First-principles data

- TaMo5Mn2Ru4 in I4mm: MACE-MPA-0 (machine-learned potential) (remark: doubtful: the cell and its end members may not have kept one structure) mixing energy relative to Ta3MnRu2 and Mo3MnRu2 in the P4/mmm structure 19.81 meV atom⁻¹